Simulation summary

- BaNb4O6 (P4/mmm), Pb-for-Nb substitution (PbNb) (5-fold site), 1 in 16: DFT (LDA) density of states within about 0.4 eV of the Fermi level 0.257 states/eV per atom
- ordered MoS1.75Te0.25 (P3m1), In-for-Mo substitution (InMo) (site 4 of 4), 1 in 12: r2SCAN+rVV10 substitution energy 3.74 eV